Simulation summary

| Crystal | Space group | System | Theory | Remark | Defect formation enthalpy ΔH_f [eV] |
|---|---|---|---|---|---|
| ScInAlN3 | P3m1, No. 156 | neutral nitrogen monovacancy (next to 3 Al and 3 Sc), 24-atom supercell, referenced to the pure elements | PBEsol | - | 4.25 |
| WC-type NbN | P-6m2 | neutral Nb vacancy, under -0.5% of biaxial strain in the (0001) plane, 36-atom cell, Nb-rich | PBE | - | 3.37 |
| ordered Ge0.3Si0.7 | R3m, No. 160 | neutral germanium monovacancy (site 3 of 3), 30-atom host supercell, Si-rich regime | PBE | - | 3.48 |
| Zn3SeTe2 | I-4m2, No. 119 | neutral tellurium monovacancy, 30-atom supercell, referenced to the pure elements | PBEsol | - | 2.92 |
| CsK3IBr3 | Pm-3m, No. 221 | neutral cesium monovacancy, 32-atom supercell, referenced to the pure elements | r²SCAN | - | 5.30 |
| hexagonal La2O2S | P-3m1 | neutral S vacancy, 30-atom cell, from the pure elements | PBEsol | - | 4.90 |
| TaN | P-6m2, No. 187 | neutral interstitial boron atom, -2.4% biaxial (0001) strain, 36-atom supercell, N-rich conditions | PBEsol | - | 6.08 |
| BaS3 | P-42_1m, No. 113 | neutral barium monovacancy, 32-atom host supercell, S-rich regime | PBEsol | - | 1.59 |
| Zr2AlN MAX phase | - | neutral aluminum monovacancy, 32-atom supercell, referenced to the pure elements | PBEsol | doubtful: it includes the strain energy of another functional's geometry | 3.15 |
| Ta5NbC3N3 | Imm2, No. 44 | neutral nitrogen monovacancy (next to 5 Ta), 36-atom supercell, referenced to the pure elements | PBE | doubtful: it includes the strain energy of another functional's geometry | 2.69 |
| ordered Mg0.5Cd0.5Te | R3m, No. 160 | neutral antisite tellurium on the magnesium sublattice, 28-atom supercell, referenced to the pure elements | PBE | - | 2.98 |
| half-Heusler HfPdSn | F-43m | neutral Sn vacancy, 24-atom cell, from the pure elements | PET-OMat-S (machine-learned potential) | - | 3.80 |